Calculated properties

We ran HSE12 on Mo substituting for Co in Co3Si in P63/mmc (1 in 18) and found that its DOS near EF (about ±0.4 eV) is 0.273 states/eV per atom. When Ba2Ag4Sn3Ge in No. 38 is calculated with DFT-r2SCAN, the DOS near EF (about ±0.4 eV) is 0.363 states/eV per atom, the polycrystalline shear modulus in the Voigt-Reuss-Hill approximation is 28.45 GPa, the VRH Young's modulus is 73.10 GPa, the energy of mixing ΔE_mix (reference states: BaAg2Sn2 and BaAg2Ge2, both in space group I4/mmm) is -3.125 meV per atom, the Poisson's ratio νH in the Hill approximation is 0.285 and the longitudinal wave velocity of the polycrystalline aggregate is 3.611 km s⁻¹. We ran DFT-PBEsol on SrCa2PdAl3Ge2 in No. 38 and found that its DOS near EF (about ±0.4 eV) is 0.405 states/eV per atom, its polycrystalline shear modulus in the Voigt-Reuss-Hill approximation is 46.48 GPa, its VRH Young's modulus is 113.2 GPa, its maximum phonon frequency at Γ (simulation cell) is 309.6 cm^-1, its energy of mixing ΔE_mix (reference states: Ca3PdAl3Ge2 and Sr3PdAl3Ge2, both in space group P-62m) is 5.373 meV per atom and its Poisson's ratio νH in the Hill approximation is 0.217. When the (110) surface of IrPtNi3Al5 in P4mm (6.2 Å film) is calculated with DFT-PBEsol, the electron work function is 4.9 eV. We ran DFT-PBEsol on the (010) CoCuInBi surface in No. 26 (11.0 Å film) and found that its electron work function is 4.3 eV. When a neutral U antisite on the Au site in UAuCu4 in No. 216 (24-atom cell, from the pure elements) is calculated with DFT (LDA) (remark: not the ground state; doubtful), the ΔEf is 0.8 eV. When LaPo in No. 225 is calculated with DFT-PBEsol, the DOS near EF (about ±0.4 eV) is 0.765 states/eV per atom. We ran DFT-PBEsol on La3Cu4In4 in No. 217 and found that its V/N is 22 A^3/atom. When a neutral Al vacancy defect (next to 4 P) in Al3NP2 in No. 186 (48-atom cell) is calculated with DFT-r2SCAN (remark: doubtful), the total spin moment ms of the cell is 0.113 Bohr magnetons and the highest spin magnetic moment among all atomic sites is 0.022 Bohr magnetons. When InGeTe2 in No. 166 is calculated with MS-PBEl (remark: doubtful: it includes the strain energy of another functional's geometry), the E_form is -0.2 eV/atom. We ran DFT-HSE06 on the (10-10) MoCo2 surface in No. 194 (8.0 Å film) (remark: doubtful: it includes the strain energy of another functional's geometry) and found that its surface formation energy is 0.0 J m⁻². When a neutral Ni vacancy in NiAl7 in Fm-3m (64-atom cell, Al-rich) is calculated with BEEF-vdW, the ΔEf is 0.6 eV. We ran TM on the (010) surface of Pb4SnS2Se3 in Cm (4.2 Å film) and found that its calculated Eg is 1.5 eV. We ran DFT-r2SCAN on the (110) surface of Cu2HgGeSe2Te2 in Fmm2 (11.9 Å film) and found that its valence band maximum below the vacuum level is 4.8 eV. We ran DFT-HSE06 on W substituting for La in rhombohedral LaGaO3 (1 in 6) and found that its calculated largest spacing between adjacent energy levels near the Fermi level is 2.184 eV, its calculated E_LUMO − E_HOMO is 2.148 eV, its total spin moment ms of the cell is 3 Bohr magnetons and its highest spin magnetic moment among all atomic sites is 1.756 Bohr magnetons. When undoped LaGaO3 (orthorhombic perovskite, Pnma) is measured, the band gap is 4.4 eV. We ran PET-OMat-S (machine-learned potential) on TaNbCrFe in No. 99 and found that its elastic constant C44 is 55.96 GPa, its Poisson's ratio νH in the Hill approximation is 0.338, its longitudinal wave velocity of the polycrystalline aggregate is 5.220 km s⁻¹, its transverse elastic wave velocity in the polycrystal is 2.583 km s⁻¹ and its Debye temperature (elastic) is 353.4 K.